Simulation summary

PbB2ZrS6 (space group R-3) by LDA -> theoretical band-gap energy 0.8 eV
AcCsOSe (space group R3m, No. 160) by AM05 -> m$_{e}$* 0.36 m0
ZnCd$_{3}$S$_{3}$Te (space group Pm, No. 6), +0.5% biaxial strain in the (010) plane by MACE-MPA-0+D3(BJ) (machine-learned potential) -> cell volume per atom 26 Å³ per atom
Sn$_{3}$Cd$_{3}$S$_{4}$Se$_{2}$ (space group P3m1, No. 156) by LDA -> cell volume per atom 22 Å³ per atom
Pt$_{2}$SnHfSe$_{8}$ (space group P2/m, No. 10) by rVV10 (remark: without LO-TO splitting) -> highest-frequency Γ mode without LO–TO splitting 220 1/cm
Ru$_{2}$Ni (space group P$\bar{3}$m1, No. 164), on the lattice of NiCu2 by r²SCAN -> electrical resistivity at 300 K 10 micro-ohm cm
ZnAuCe$_{2}$Si$_{2}$ (space group P$\bar{6}$m2, No. 187) by r²SCAN (remark: doubtful: the cell isn't fully relaxed) -> cell volume per atom 22 Å³ per atom
TiMoS2Te2 (space group P3m1), +1.5% shear strain between [11-20] and [0001] by rVV10 (remark: without LO-TO splitting) -> highest-frequency Γ mode without LO–TO splitting 374 1/cm
Ta2NbIr (space group Ama2) by r2SCAN+D3(BJ)-ATM -> ΔE$_{f}$ -0.5 eV per atom
AcCsSe$_{2}$ (space group R$\bar{3}$m, No. 166) by TASK -> theoretical band-gap energy 4.0 eV
GaAl$_{2}$Zr (space group I4/mmm, No. 139) by OFR2 -> electronic DOS in a window of about ±0.2 eV centered on the Fermi energy 0.304 states/eV per atom, average v$_{F}$ 6.823 10⁵ m/s
Co4Ga3Ge (space group P4/mmm), +1% uniaxial strain along [110] by PBEsol (remark: without LO-TO splitting) -> highest-frequency Γ mode without LO–TO splitting 246 1/cm
Li$_{2}$KRbTe$_{2}$ (space group P4mm, No. 99) by r²SCAN -> m$_{e}$* 0.27 m0
Zn$_{2}$PdY$_{3}$ (space group P$\bar{3}$m1, No. 164) by PBEsol -> cell volume per atom 21 Å³ per atom
WIrO$_{4}$ (space group I4$_{1}$md, No. 109) by HSE06 -> magnetization M 0.2 Bohr magnetons per atom
KNa2CuO2 (space group I4/mmm) by GAM -> ΔE$_{f}$ -0.9 eV per atom
ordered InP$_{0.5}$As$_{0.5}$ (space group P3m1, No. 156) by r²SCAN -> theoretical band-gap energy 0.5 eV
Pt$_{2}$PdSrO$_{6}$ (space group Cmmm, No. 65), +1.5% biaxial strain in the (100) plane by HSE06 -> theoretical band-gap energy 1.4 eV
SnRaLi$_{2}$Se$_{4}$ (space group I$\bar{4}$2m, No. 121) by mBEEF -> cell volume per atom 28 Å³ per atom
NaO3 (space group P21), -1% uniaxial strain along [001] by PBEsol (remark: without LO-TO splitting) -> highest-frequency Γ mode without LO–TO splitting 1066 1/cm
GaVO4 (space group F-43m) by PBEsol -> lowest ω$_{opt}$(Γ) (< 0 if imaginary) -49.58 1/cm, ⟨ε$_{∞}$⟩ 2.722, static refractive index n(0) averaged over directions 1.650, optical anisotropy Δn (n$_{e}$ − n$_{o}$) 0.000
ZnCuTiMg (space group F$\bar{4}$3m, No. 216) by SevenNet-l3i5 (machine-learned potential) -> lowest ω$_{opt}$(Γ) (< 0 if imaginary) 121.3 1/cm
Zn$_{2}$MgBeS$_{4}$ (space group P$\bar{4}$2m, No. 111), -0.5% biaxial strain in the (100) plane by MS1 -> strain energy E$_{s}$ 0.384 meV/atom, average in-plane stress (σ$_{xx}$ + σ$_{yy}$)/2 (tensile > 0) -0.584 GPa
Ru3As2 (space group P-3m1) by HSE06 -> ΔE$_{f}$ -0.3 eV per atom